DFT results

According to r2SCAN ΔSCF on r2SCAN+rVV10 geometries, a surface Hf atom (bonded to 5 F and O, and to Cl of the adsorbate; 1.8 Å below the adsorbate-free surface's top heavy atom) beside intact adsorbed ZrCl4 on am-HfO2 with a surface F concentration of 6.7 at./nm² (coverage 0.84 × 10¹⁴ cm⁻²) (remark: its lab check passed, but had no case like this; one small patch, and a learned potential made the glass; the surface is metastable, as it has a lower form; a bond of the surface opens; less sure for a transition metal in a compound) has a Hf 4f7/2 binding energy shift relative to the substrate peak of 1.21 eV, a Hf 4f7/2 BE shift from the substrate line (initial-state part only) of 0.62 eV and a ΔBE_final(Hf 4f7/2) vs. substrate peak of 0.59 eV.
At the r2SCAN ΔSCF on r2SCAN+rVV10 geometries level, a Hf atom (bonded to H, 6 C and 2 Cl, and to 3 Ru of the surface) of intact adsorbed HfCp2Cl2 on adsorbate-free Ru(0001) (coverage 0.99 × 10¹⁴ cm⁻²) (remark: not checked against measurements; partly dissociated, with a bond stretched by over 18%; less sure for a transition metal in a compound) shows a core-level Hf 4f7/2 binding-energy shift (relative to Hf bonded to 2 Cl and 10 C in gaseous HfCp2Cl2, after adding the adsorbate-free surface's work function) of -1.65 eV, an initial-state part of the Hf 4f7/2 shift (relative to Hf bonded to 2 Cl and 10 C in gaseous HfCp2Cl2, after adding the adsorbate-free surface's work function) of 0.82 eV and a final-state (screening) part of the Hf 4f7/2 shift (relative to Hf bonded to 2 Cl and 10 C in gaseous HfCp2Cl2, after adding the adsorbate-free surface's work function) of -2.47 eV.
At the r2SCAN ΔSCF on r2SCAN+rVV10 geometries level, a Hf atom (bonded to 4 O, and to O of the surface) of intact adsorbed Hf(OEt)4 on amorphous SiO2 with a surface OH density of 4.1 nm⁻² (coverage 0.34 × 10¹⁴ cm⁻²) (remark: not checked against measurements; one small patch, and a learned potential made the glass; the surface is metastable, as it has a lower form; at best metastable, as a reacted form is lower; less sure for a transition metal in a compound) shows a core-level Hf 4f7/2 binding-energy shift (relative to Hf bonded to 4 O in gaseous Hf(OEt)4) of 0.36 eV, an initial-state part of the Hf 4f7/2 shift (relative to Hf bonded to 4 O in gaseous Hf(OEt)4) of 0.93 eV and a final-state (screening) part of the Hf 4f7/2 shift (relative to Hf bonded to 4 O in gaseous Hf(OEt)4) of -0.57 eV.
At the r2SCAN ΔSCF on r2SCAN+rVV10 geometries level, a Hf atom (bonded to 10 C and 2 Cl, and to O of the surface) of intact adsorbed HfCp2Cl2 on 0.5 ML O(3-fold hollow)/Mo(110)-(2×1) (coverage 0.89 × 10¹⁴ cm⁻²) (remark: not checked against measurements; less sure for a transition metal in a compound) shows a core-level Hf 4f7/2 binding-energy shift (relative to Hf bonded to 2 Cl and 10 C in gaseous HfCp2Cl2, after adding the adsorbate-free surface's work function) of -0.26 eV, an initial-state part of the Hf 4f7/2 shift (relative to Hf bonded to 2 Cl and 10 C in gaseous HfCp2Cl2, after adding the adsorbate-free surface's work function) of 1.74 eV and a final-state (screening) part of the Hf 4f7/2 shift (relative to Hf bonded to 2 Cl and 10 C in gaseous HfCp2Cl2, after adding the adsorbate-free surface's work function) of -2.00 eV.
According to HSE06 ΔSCF on r2SCAN+rVV10 geometries, a Hf atom (bonded to 4 N, and to 2 O of the surface) of intact adsorbed Hf(NMe2)4 on clean (010) surface of β-Ga2O3 (coverage 0.73 × 10¹⁴ cm⁻²) (remark: not checked against measurements; the surface is metastable, as it has a lower form; partly dissociated, with a bond stretched by over 18%; a bond of the surface opens; less sure for a transition metal in a compound) has a ΔBE(Hf 4f7/2) vs. Hf bound to 4 N in Hf(NMe2)4(g) of 2.15 eV.
At the RPBE ΔSCF on r2SCAN+rVV10 geometries level, a Hf atom (bonded to 4 N) of intact adsorbed Hf(NEtMe)4 on bare NiSi(010), in the setting Pnma, whose b is the shortest axis (coverage 0.44 per nm²) (remark: not checked against measurements; the thin slab distorts; the surface is metastable, as it has a lower form; less sure for a transition metal in a compound) shows a core-level Hf 4f7/2 binding-energy shift (relative to Hf bonded to 4 N in gaseous Hf(NEtMe)4, after adding the adsorbate-free surface's work function) of 0.83 eV.
According to RPBE ΔSCF on r2SCAN+rVV10 geometries, a Hf atom (bonded to 4 I, and to Co and 3 Si of the surface) of intact adsorbed HfI4 on bare CoSi2(111), ending in a Si-Co-Si trilayer (coverage 0.91 per nm²) (remark: not checked against measurements; at best metastable, as a reacted form is lower; less sure for a transition metal in a compound) has an EB(Hf 4f7/2) + Φ(adsorbate-free surface) − EB(Hf 4f7/2 of Hf bonded to 4 I in gas-phase HfI4) of -2.15 eV.
At the PBEsol ΔSCF on r2SCAN+rVV10 geometries level, a Hf atom (bonded to 4 N, and to O of the surface) of intact adsorbed Hf(NEtMe)4 on clean bixbyite In2O3(111) surface (coverage 0.56 × 10¹⁴ cm⁻²) (remark: not checked against measurements; less sure for a transition metal in a compound) shows a shift in Hf 4f7/2 binding energy from that of Hf with 4 N nearest neighbours in Hf(NEtMe)4 vapour of 0.74 eV.
According to PBEsol ΔSCF on r2SCAN+rVV10 geometries, a Hf atom (bonded to 4 I, and to 2 O of the surface) of intact adsorbed HfI4 on OH-terminated m-ZrO2(-111) (4.5 bridging OH nm⁻²) (coverage 0.75 × 10¹⁴ cm⁻²) (remark: not checked against measurements; a bond of the surface opens; less sure for a transition metal in a compound) has an EB(Hf 4f7/2) − EB(Hf 4f7/2 of Hf bonded to 4 I in gas-phase HfI4) of -1.99 eV.
At the PBEsol ΔSCF on r2SCAN+rVV10 geometries level, a Hf atom (in C8H26HfN4; bonded to 4 N, and to O of the surface) of reacted Hf(NMe2)4 (turned into C8H26HfN4 (with H2 from the slab, on O)) on AlN(0001), with OH on three in four of the top Al atoms and H2O on the rest (coverage 1.00 per nm²) (remark: not checked against measurements; the slab has an unscreened polarization field; the surface is metastable, as it has a lower form; other products may be lower; less sure for a transition metal in a compound) shows a ΔBE(Hf 4f7/2) vs. Hf bound to 4 N in Hf(NMe2)4(g) of 1.66 eV.
At the PBEsol ΔSCF on r2SCAN+rVV10 geometries level, a Hf atom (bonded to 4 N, and to N of the surface) of intact adsorbed Hf(NMe2)4 on bare β-Si3N4(10-10) (coverage 0.76 per nm²) (remark: not checked against measurements; at best metastable, as a reacted form is lower; a bond of the surface opens; less sure, as electrons probably drifted into a level that the hole pulls down; less sure for a transition metal in a compound) shows a ΔBE(Hf 4f7/2) vs. Hf bound to 4 N in Hf(NMe2)4(g) of 2.38 eV.